DFT results

We ran HSE06 on OsNd$_{2}$NaO$_{6}$(001) surface (P2$_{1}$/c) (terminated by a half-occupied layer of Nd, with O, O, O, NaOs, O, O, O, 2 Nd and O beneath, from the bulk band edges) (remark: 4f levels left out) and found that its conduction band minimum below the vacuum level is 0.9 eV.